Simulation summary

When a-Al$_{0.54}$La$_{0.46}$O$_{1.39}$N$_{0.07}$ is calculated with r2SCAN+rVV10 (remark: a learned potential made the glass), the harmonic heat capacity (100 K) is 0.190 J/(g K), the harmonic heat capacity (150 K) is 0.279 J/(g K), the harmonic heat capacity (200 K) is 0.350 J/(g K), the harmonic heat capacity (250 K) is 0.404 J/(g K), the harmonic heat capacity (300 K) is 0.444 J/(g K) and the harmonic heat capacity (400 K) is 0.499 J/(g K). When a-Ge$_{10}$Sb$_{23}$Se$_{67}$ (at.%) is calculated with r2SCAN+rVV10 (remark: a learned potential made the glass), the density is 4.81 g/cm³.